transition-state theory on optB88-vdW//r²SCAN+rVV10 run on a-SiO2 (4.1 OH/nm²), reaction O-H* + HfCpCl3 → O-Hf(C5H5)Cl2* + HCl (HfCpCl3 = trichloro(cyclopentadienyl)hafnium) at a full inhibitor layer of bis(dimethylamino)dimethylsilane (bound by SiMe2(NMe2)2 + H* → SiC4H12N* + C2H7N; 2.1 per nm²), less one molecule per cell,, lateral cell area 1.45 nm², under 10 Pa of gas (remark: not checked against measurements; one patch of a glass that a learned potential made; the reference layer relaxed to a lower form; the slab has a lower form; with estimated vibrations) finished: Arrhenius activation energy referenced to the adsorbed state at 250 °C = 0.58 eV, log10 of the first-order rate constant for reaction of the adsorbed species, in s⁻¹, at 250 °C = 7.0, log10 of the reverse rate constant in s⁻¹ at 250 °C = 8.3, EA (Arrhenius) for volatile product desorption at 250 °C = 0.29 eV, log10(k_des/s⁻¹) of the gaseous product at 250 °C = 11.7, lg of the reactive collision probability at the surface at 250 °C = -2.7